| compound | case | method | remark | initial-state E_B(defective) − E_B(pristine) for Ge 2p, averaged over 3 atoms 2.6 Å from the defect center [eV] | initial-state E_B(defective) − E_B(pristine) for Ge 2p, averaged over 3 atoms 3.8 Å from the defect center [eV] | initial-state E_B(defective) − E_B(pristine) for Ge 2p, averaged over 2 atoms 4.0 Å from the defect center [eV] | initial-state E_B(defective) − E_B(pristine) for Ge 2p, averaged over 3 atoms 4.3 Å from the defect center [eV] | initial-state E_B(defective) − E_B(pristine) for Ge 2p, averaged over 3 atoms 5.0 Å from the defect center [eV] | initial-state E_B(defective) − E_B(pristine) for Ge 2p, averaged over 3 atoms 6.4 Å from the defect center [eV] |
|---|---|---|---|---|---|---|---|---|---|
| germanium | P–Sb complex (P_Ge–Sb_Ge), using measured cell parameters, net charge 0 | DFT (r2SCAN) | such values missed their lab check; one k-point can split like atoms by about 0.3 eV | 0.12 | 0.01 | 0.09 | -0.14 | -0.04 | -0.14 |